Calculated properties

When Y4C2Te (space group P2_1/m) is calculated with r2SCAN+SOC, the D(E) averaged from about 0.4 eV below to about 0.4 eV above EF is 0.465 states/eV per atom.
When Co_Pt in A15 PtTi3 (1 in 8) is calculated with HSEsol, the D(E) averaged from about 0.4 eV below to about 0.4 eV above EF is 0.860 states/eV per atom.
When Pt_Co in Cu4Ni3Co (space group P-4m2) (1 in 4) is calculated with PBEsol, the D(E) averaged from about 0.4 eV below to about 0.4 eV above EF is 1.068 states/eV per atom, the spin polarization near the Fermi level is -47.59 %, the total spin magnetic moment of the cell is 9.162 μ_B and the largest local spin magnetic moment μ_spin is 1.677 μ_B.
We ran PBEsol on Ga4Zn3PtSr2 (space group P-4m2) and found that its D(E) averaged from about 0.4 eV below to about 0.4 eV above EF is 0.447 states/eV per atom.
When Cl_O (next to 6 Cd) in ordered Cd0.8Hg0.2O (space group C2/m) (1 in 15) is calculated with r2SCAN, the D(E) averaged from about 0.4 eV below to about 0.4 eV above EF is 0.045 states/eV per atom.
We ran PBEsol on a neutral S vacancy in Zr2AgS4 (space group I41/amd) (28-atom cell) and found that its D(E) averaged from about 0.4 eV below to about 0.4 eV above EF is 0.409 states/eV per atom.
We ran r2SCAN+SOC on Zn2Ru2YC (space group P4/mmm) and found that its D(E) averaged from about 0.4 eV below to about 0.4 eV above EF is 0.444 states/eV per atom.
When Li_Ag (next to 3 Ag, 12 Au and 1 Sr) in Ag3Au8Sr (space group Cm) (1 in 9) is calculated with r2SCAN, the D(E) averaged from about 0.4 eV below to about 0.4 eV above EF is 0.240 states/eV per atom.
When Va_V (q = 0) (site 1 of 2) in V2Nb3TaC3 (space group P3m1) (36-atom cell) is calculated with r2SCAN+SOC, the D(E) averaged from about 0.4 eV below to about 0.4 eV above EF is 0.493 states/eV per atom.
We ran PBEsol on TiV5Sn2 (space group P-4m2) and found that its D(E) averaged from about 0.4 eV below to about 0.4 eV above EF is 1.366 states/eV per atom.
We ran LDA (VWN) on Tl_Al in Al2GaY (space group P4/mmm) (1 in 16) and found that its D(E) averaged from about 0.4 eV below to about 0.4 eV above EF is 0.363 states/eV per atom.
When Hf_Nb (q = 0) in NbHf5N6 (space group R32) (48-atom cell) is calculated with MS-B86bl, the D(E) averaged from about 0.4 eV below to about 0.4 eV above EF is 0.267 states/eV per atom.
We ran r2SCAN+SOC on GaPtRh2Sc4 (space group R-3m) and found that its D(E) averaged from about 0.4 eV below to about 0.4 eV above EF is 0.498 states/eV per atom.
When Mo_Al (q = 0) (site 5 of 5) in Al9NiMo2 (space group P1) (36-atom cell) is calculated with MS-B86bl, the D(E) averaged from about 0.4 eV below to about 0.4 eV above EF is 0.465 states/eV per atom.
When FeV3Ti2 (space group R-3m) is calculated with HSE06, the D(E) averaged from about 0.4 eV below to about 0.4 eV above EF is 0.657 states/eV per atom.
When Sc_Ba in EuGe2-type BaSi2 (11.1% Sc) is calculated with N12, the D(E) averaged from about 0.4 eV below to about 0.4 eV above EF is 0.403 states/eV per atom.
We ran rev-vdW-DF2 on Al16Pt7Ti6 (space group Fm-3m) and found that its D(E) averaged from about 0.4 eV below to about 0.4 eV above EF is 0.346 states/eV per atom.
We ran BEEF-vdW on GaAu2Mn (space group Fm-3m) and found that its D(E) averaged from about 0.4 eV below to about 0.4 eV above EF is 0.430 states/eV per atom, its spin polarization near the Fermi level is -21.49 % and its largest local spin magnetic moment μ_spin is 4.007 μ_B.
When Ge_Si (next to 6 Ni, 1 Ru and 6 Si) in Ni3RuSi4 (space group R3) (1 in 16) is calculated with MVS, the D(E) averaged from about 0.4 eV below to about 0.4 eV above EF is 0.288 states/eV per atom.
When ZnPdLa2 (space group P2_1/m) is calculated with r2SCAN, the D(E) averaged from about 0.4 eV below to about 0.4 eV above EF is 0.901 states/eV per atom.
When Ti3NbCo8Al4 (space group Pm-3m) is calculated with rSCAN, the D(E) averaged from about 0.4 eV below to about 0.4 eV above EF is 0.345 states/eV per atom, the spin polarization near the Fermi level is 92.01 % and the largest local spin magnetic moment μ_spin is 0.892 μ_B.
When As_Ga (q = 0) (site 2 of 3) in AlGa3N2As2 (space group Cm) (32-atom cell) is calculated with HISS, the D(E) averaged from about 0.4 eV below to about 0.4 eV above EF is 0.041 states/eV per atom.
We ran LDA on Al7Ga7O12F2 (space group R-3) (far pair) and found that its D(E) averaged from about 0.4 eV below to about 0.4 eV above EF is 0.097 states/eV per atom.
We ran PBEsol on a neutral Sc vacancy in ScZrRu2 (space group Fm-3m) (32-atom cell) and found that its D(E) averaged from about 0.4 eV below to about 0.4 eV above EF is 0.664 states/eV per atom.